First-principles data

| formula | case | functional | result |
|---|---|---|---|
| the reactant complex of the gas-phase protolysis WBr3F2 + HF → WBr2F3 + HBr | doublet | ωB97X-D3(BJ) | H-Br distance (bond that the reaction forms) 2.41 Å; H-Br Mayer bond order (bond that the reaction forms) 0.08 |
| the transition state of the gas-phase protolysis TaBr4I + HI → TaBr3I2 + HBr | singlet path | ωB97X-D3(BJ) | H-Br distance (forming bond) 1.73 Å; H-Br Mayer bond order (forming bond) 0.39 |
| activated complex in the gas-phase protolytic reaction between SiBr3Cl and HCl that yields SiBr2Cl2 and HBr | singlet reaction channel | ωB97X-D3(BJ) | H-Br distance (forming bond) 1.86 Å; H-Br Mayer bond order (forming bond) 0.30 |
| TS(BBr3 + SiH2Cl2 → BBr2SiHCl2 + HBr, gas-phase silylation) | singlet reaction channel | ωB97X-D3(BJ) | H-Br distance (forming bond) 1.60 Å; H-Br Mayer bond order (forming bond) 0.52 |